First-principles data

Calculations on S4 Sb1 V1 (space group P-6m2) (spins ferromagnetic) with PBE+D3(BJ) yield a theoretical electronic band gap of 0.00 eV. Calculations on Cl6 Cs2 Pb1 Sn1 (space group P4/mmm) (+1.5% shear strain between [110] and [001]) with vdW-DF-cx yield a theoretical electronic band gap of 1.40 eV.